L10 TiRh, -3% (110) biaxial strain; revTPSS; average DOS within approximately ±0.2 eV of the Fermi level: 1.184 states/eV per atom; Fermi velocity averaged over the Fermi surface: 3.683 10⁵ m/s; elastic strain energy: 24.10 meV atom⁻¹; average in-plane stress (tensile positive): -8.975 GPa
SnWO5 (Pc); HSE06@PBE; calculated VBM–CBM gap: 2.53 eV
alpha-CdSO4 (Pmn21); PBE0@PBE; calculated VBM–CBM gap: 6.00 eV
cubic NaSi (sodium silicide) (Pm-3m, no. 221); DFT (PBEsol); formation energy per atom: 0.46 eV/atom
α-lithium aluminum oxide (R-3m, no. 166), +2.4% (0001) biaxial strain; DFT (PBE); lowest optical phonon frequency at Γ (imaginary shown as negative): 206.4 cm⁻¹; orientationally averaged electronic relative permittivity εr,∞: 3.148
tetragonal YAl2GaN4 (I4/mmm, no. 139); hybrid DFT (HSE06); calculated Eg^dir: 2.688 eV
monoclinic ZrPtSe4 (P2/m, no. 10); PET-OMAD-S+D3(BJ) (machine-learned potential); G_VRH: 24.79 GPa; Hill Young's modulus EH: 63.58 GPa; Poisson's ratio (Voigt–Reuss–Hill average): 0.282
cubic LuTmIn2 (Fm-3m, no. 225); DFT (PBE); average DOS within approximately ±0.2 eV of the Fermi level: 2.458 states/eV per atom; Fermi velocity averaged over the Fermi surface: 1.516 10⁵ m/s; spin polarisation of the electronic states near the Fermi level: -75.27 %; largest on-site spin moment: 1.249 Bohr magnetons
orthorhombic HgZnSSe (Pmm2, no. 25), at the lattice parameters of CdZnSSe; MACE-MPA-0 (machine-learned potential); bulk modulus K: 56 GPa
hexagonal TiSiC2 (P6_3mc, no. 186); PET-OMAD-S (machine-learned potential); G_VRH: 77.42 GPa; Hill Young's modulus EH: 203.3 GPa; stiffness matrix element C11: 320.0 GPa; stiffness matrix element C12: 104.3 GPa; stiffness matrix element C13: 122.7 GPa; stiffness matrix element C33: 292.1 GPa
RhCoAl2 (P4/mmm), -1.5% uniaxial strain along [100]; RPBE; average DOS within approximately ±0.2 eV of the Fermi level: 0.392 states/eV per atom; Fermi velocity averaged over the Fermi surface: 3.587 10⁵ m/s; elastic strain energy: 2.608 meV atom⁻¹; stress along the uniaxial loading direction (positive for tension): -4.078 GPa
triclinic Na5H7Se4O18 (P-1, no. 2), +1.2% (010) biaxial strain; DFT (r2SCAN); maximum distance from Na to its first-shell neighbors: 2.917 Å; strain component in the direction normal to (010): -0.913 %